[PBEsol] RhCu₄Al₃ (P3m1) (remark: without LO-TO splitting): highest optical phonon frequency at Γ = 373 cm⁻¹
[PET-MAD-S 1.6+D3(BJ) (machine-learned potential)] KSnAlF₆ (P1) (remark: doubtful; without LO-TO splitting): highest optical phonon frequency at Γ = 643 cm⁻¹
[r2SCAN] Sr₅MgO₆ (C2/m), +2% (100) biaxial strain (remark: without LO-TO splitting): highest optical phonon frequency at Γ = 451 cm⁻¹
[SevenNet-0 (machine-learned potential)] InGa₃N₄ (Pmm2) (remark: without LO-TO splitting): highest optical phonon frequency at Γ = 626 cm⁻¹
[PET-OMat-S (machine-learned potential)] ZnAl₆SnN₈ (P4̄2m) (remark: without LO-TO splitting): highest optical phonon frequency at Γ = 764 cm⁻¹
[HSE06] AgGa₃As₂Te₂ (P4̄m2) (remark: without LO-TO splitting): highest optical phonon frequency at Γ = 262 cm⁻¹
[r2SCAN] CaLaGa₄ (Imm2) (remark: without LO-TO splitting): highest optical phonon frequency at Γ = 207 cm⁻¹
[r2SCAN] Ti₃Pd₅ (P4/mmm), -1.6% (110) biaxial strain (remark: without LO-TO splitting): highest optical phonon frequency at Γ = 274 cm⁻¹
[r2SCAN] In4GaAsBi4 (Imm2) (remark: without LO-TO splitting): highest optical phonon frequency at Γ = 189 cm⁻¹
[MACE-MPA-0 (machine-learned potential)] LuCuO2 (R-3m), +2% biaxial strain in the (10-10) plane (remark: without LO-TO splitting): highest optical phonon frequency at Γ = 592 cm⁻¹
[r2SCAN] IrSnTe (P2₁/c), -1.5% (001) biaxial strain (remark: without LO-TO splitting): highest optical phonon frequency at Γ = 230 cm⁻¹
[SevenNet-0 (machine-learned potential)] Cu₂Al (I4/mmm), same cell size and shape as Au₂Al (remark: without LO-TO splitting): highest optical phonon frequency at Γ = 118 cm⁻¹
[rVV10] ZnThBr6 (C2/m) (remark: without LO-TO splitting): highest optical phonon frequency at Γ = 188 cm⁻¹
[optPBE-vdW] HfZr₂Al (P4/mmm) (remark: without LO-TO splitting): highest optical phonon frequency at Γ = 240 cm⁻¹
[PBEsol] ZnPb4Se2Te3 (I-4m2), on the lattice of ZnHg4Se2Te3 (remark: without LO-TO splitting): highest optical phonon frequency at Γ = 251 cm⁻¹
[r2SCAN+rVV10] RuOF (P3m1) (remark: without LO-TO splitting): highest optical phonon frequency at Γ = 550 cm⁻¹
[PBEsol] Ta₃B₂ (P4/mbm) (remark: without LO-TO splitting): highest optical phonon frequency at Γ = 623 cm⁻¹
[r2SCAN] MnPd2Sn (Fm-3m) (remark: without LO-TO splitting): highest optical phonon frequency at Γ = 177 cm⁻¹
[PBEsol] FeCoNi₂ (P4/mmm), -2% (001) biaxial strain (remark: without LO-TO splitting): highest optical phonon frequency at Γ = 308 cm⁻¹
[PBEsol] VTiSiC₃ (P3m1) (remark: without LO-TO splitting): highest optical phonon frequency at Γ = 781 cm⁻¹
[SevenNet-l3i5 (machine-learned potential)] Fe₃CoB₂ (Fmm2) (remark: without LO-TO splitting): highest optical phonon frequency at Γ = 490 cm⁻¹
[r2SCAN+D4] Cs₅AgBr₄ (I4/mmm) (remark: without LO-TO splitting): highest optical phonon frequency at Γ = 92 cm⁻¹
[EAM (force field)] hcp Al (P63/mmc), -0.8% uniaxial strain along [0001] (remark: without LO-TO splitting): highest optical phonon frequency at Γ = 296 cm⁻¹
[HSE06] Ta₂W₂Ir (I4/mmm) (remark: without LO-TO splitting): highest optical phonon frequency at Γ = 207 cm⁻¹